DD-RSH-CAM run on spinel Si₃N₄, (111) in-plane biaxial strain of +1.5% finished: energy at which optical absorption first reaches 10 per micrometre = 7.582 eV, optical reflectivity at a wavelength of 589 nm = 13.00 %, n(589 nm) = 2.127, optical constant k at λ = 589 nm = 0.000, n(193 nm) = 2.467, optical constant k at λ = 193 nm = 0.021; vs observed: unstrained Si3N4 (amorphous, noncrystalline): refractive index 2.022 (at 619.9 nm)